| Formula | Symmetry | Functional | Remark | Average electron effective mass [m0] |
|---|---|---|---|---|
| ordered Sc0.8In0.2N | Immm | DFT (r2SCAN) | - | 0.34 |
| magnesium cadmium zinc sulfide (MgCdZnS3) | Imm2 | optPBE-vdW | - | 0.19 |
| GeSn3S7Se | P3m1 | r2SCAN+rVV10 | - | 0.56 |
| BeZn5S4Te2 | Cm | DFT (PBEsol) | - | 0.17 |
| scandium aluminum nitride (Sc2AlN3) | C2/m | r2SCAN+D3(BJ)-ATM | - | 0.33 |
| cesium potassium sodium sulfide (CsKNa2S2) | P4mm | MS0 | - | 0.33 |
| ordered In0.5Ga0.5Se | P2_1/m | HISS | - | 0.37 |
| scandium indium oxide (ScIn3O6) | P-6m2 | SCAN+rVV10 | - | 0.25 |
| cadmium strontium oxide (Cd4SrO5) | I4/m | SOGGA | doubtful: the gap is so narrow that the bands may be inverted | 0.17 |
| magnesium cadmium zinc sulfide (MgCd2Zn2S5) | Imm2 | TM | - | 0.19 |
| zirconium tin platinum sulfide (Zr2Sn2PtS10) | P-3m1 | HSE06+D3(BJ) | - | 0.62 |
| Ca4Te3O | Pm-3m | DFT (PBEsol) | - | 0.33 |
| Rb2AsCl5 | I4mm | DFT (r2SCAN) | doubtful | 0.86 |
| potassium zinc indium selenide (KZn2InSe4) | I222 | hybrid DFT (HSE06) | - | 0.23 |
| Au2SiS3 | Cmc2_1 | SCAN+rVV10 | - | 0.39 |
| CdIn2Te2Se2 | C2 | r2SCAN+D3(BJ) | - | 0.14 |
| rubidium cesium yttrium selenide (RbCsY2Se4) | P-6m2 | DFT (PBEsol) | - | 0.49 |
| sodium thorium arsenide (Na2ThAs2) | P-3m1 | DFT (r2SCAN) | - | 0.63 |
| Al2SSe2 | Imm2 | DFT (LDA) | - | 0.36 |
| SrHfAs2O8 | P-3m1 | TM | - | 0.46 |
| Li5Br4F | R-3m | AM05 | - | 0.59 |
| KGaGeS4 | I-4 | DFT (r2SCAN) | - | 0.54 |
| Li2Ga2S3Se | C2 | r2SCAN+D3(BJ)-ATM | - | 0.35 |
| Al2SiSe | I-42d | TASK | - | 0.35 |
| calcium copper indium sulfide (Ca2CuInS4) | I-42m | HLE16 | - | 0.49 |
| Ga2AlPSb2 | P3m1 | DFT (r2SCAN) | - | 0.17 |
| potassium lanthanum ruthenium oxide (KLa2RuO6) | C2/m | TASK | not the ground state | 1.38 |
| YAlO3 | P21/m | DFT (LDA) | - | 0.47 |
| In3Ga3As2Sb4 | Pmm2 | hybrid DFT (HSE06) | doubtful: the gap is so narrow that the bands may be inverted | 0.02 |
| LaTaN2O | Pmc21 | DFT (r2SCAN) | - | 0.56 |
| Sc2SiGeO7 | Cm | DFT (r2SCAN) | - | 2.17 |
| aluminum zirconium titanium oxide (Al4ZrTiO10) | Amm2 | BEEF-vdW | - | 4.05 |